Computed values

## Ba4Zr3O10 (I4/mmm)
GGA-PBEsol results
lowest optical phonon frequency at Γ (imaginary shown as negative): 52.97 cm^-1
orientationally averaged electronic relative permittivity εr,∞: 4.753
long-wavelength index of refraction (isotropic average): 2.180
double refraction (ne − no): 0.011

## Hf₂NbC₃ (P-3m1, No. 164), -0.8% axial strain in the [0001] direction
GGA-PBEsol results
lowest optical phonon frequency at Γ (imaginary shown as negative): 124.0 cm^-1